First-principles data

- InAl3N2As2 (Cm, no. 8): r2SCAN meta-GGA d_min(In–first shell) 2.211 Å, longest In–X distance (X = first-shell neighbor) 2.211 Å
- Pd2Ni3In2 (C2/m, no. 12): r2SCAN meta-GGA d_min(In–first shell) 2.681 Å, longest In–X distance (X = first-shell neighbor) 2.886 Å
- ordered In0.8Al0.2As (Cm, no. 8): HSE06 hybrid DFT d_min(In–first shell) 2.627 Å, longest In–X distance (X = first-shell neighbor) 2.651 Å
- InCrO2 (C2/m, no. 12): r2SCAN meta-GGA d_min(In–first shell) 2.253 Å, longest In–X distance (X = first-shell neighbor) 2.253 Å
- In3AlNAs3 (P3m1, no. 156), +2.4% biaxial strain parallel to (0001): r2SCAN meta-GGA (remark: doubtful: the k-mesh, or the interpolation on it, may be too coarse) d_min(In–first shell) 2.164 Å
- BaCaRh4In2 (P2/m, no. 10): r2SCAN meta-GGA d_min(In–first shell) 2.666 Å, longest In–X distance (X = first-shell neighbor) 2.693 Å
- BaIn2O4 (P21/m, no. 11): r2SCAN meta-GGA d_min(In–first shell) 2.157 Å, longest In–X distance (X = first-shell neighbor) 2.266 Å
- In2PbFeCl6 (R-3, no. 148), uniaxial strain ∥ [11-20]: -0.8%: GGA-PBEsol (remark: doubtful: the cell may not be fully relaxed) d_min(In–first shell) 3.112 Å, longest In–X distance (X = first-shell neighbor) 3.182 Å, average transverse strain 0.408 %
- indium oxide (C2/m, no. 12): r2SCAN meta-GGA d_min(In–first shell) 2.085 Å, longest In–X distance (X = first-shell neighbor) 2.472 Å